VASP (PBE) run on VV⁰ in 3C-SiC with cap Sn and back Sn at (−0.5, −0.5, −0.5)% strain finished: ZFS parameter D = 1537 MHz, E (ZFS) = 27.5 MHz
VASP (PBE) run on SV⁰ in 3C-SiC with cap C and side Ge and back Sn at (−2, +2, −2)% strain finished: ZFS parameter D = 1522 MHz, E (ZFS) = 265 MHz, isotropic hyperfine coupling of ¹³C at C1 = 56.4 MHz, anisotropic hyperfine constant b of ¹³C at C1 = 12.2 MHz
Our DFT code (PBE, 216 sites) run on NV⁻ center in diamond with Ge at the cap site under (+2, +2, −2)% strain finished: ZFS parameter D = 1617 MHz, isotropic hyperfine coupling of ¹³C at C1 = 116 MHz, anisotropic hyperfine constant b of ¹³C at C1 = 32.3 MHz